Al7BN8 (Cm), Ni at an interstitial site, ordered phase of the alloy / DFT-HSE06 (remark: a lower state may be missing; a charge may not be stable; the carriers may be the host's own; a further charge may be stable; this method missed its lab check) / lowest stable charge: -2 e